Simulation summary

r2SCAN with a full core hole run on amorphous In-Zn mixed oxide with a molar In-to-Zn ratio of 1:2, O atom (neighbours Zn at 1.97 Å (which has 4 O), Zn at 2.05 Å (4 O), Zn at 2.07 Å (5 O), In at 2.10 Å (6 O)), pristine structure from quench run 5, 1 eV line broadening, absolute energy scale set by the measured peak of ZnO (remark: not checked against measurements; a learned potential made the glass) finished: absolute height of the 1st of 3 peaks in the oxygen K-edge absorption spectrum = 1.08 Mb, maximum cross-section σ_max of O K-edge absorption peak 2 of 3 = 0.78 Mb, O K-edge absorption cross section at the 3rd of 3 peaks = 0.38 Mb
PBEsol on HSE06 geometries run on wurtzite AlN (P63mc), Mg on Al's site next to interstitial H, charge +1, spin 1/2, about Cs symmetry, nucleus: Mg with 4 N at 1.98 to 2.23 Å, part of the defect, 2.23 Å from the atom with the most spin (remark: the sign means little, as η is near 1) finished: ²⁵Mg quadrupolar coupling constant CQ = -14.0 MHz
r2SCAN-D4//ωB97X-D3(BJ) run on vapor-phase ligand metathesis of GeH4 with SiCl4 giving GeH3Cl and SiHCl3 (remark: not checked against measurements) finished: ΔH‡(298 K) relative to separated reactants on the singlet surface = 190.4 kJ/mol
r2SCAN run on interstitial H near the interface of pseudomorphic Ge on Si(001), 0.0 Å into the Si from interface 1, bonded to 1 Ge + 1 Si at charge +1, bonded to 1 Si at charge -1 (remark: one site in one model; the same calculation in HSE06 missed its lab check) finished: effective correlation energy U for defect charge q = 0 = -0.51 eV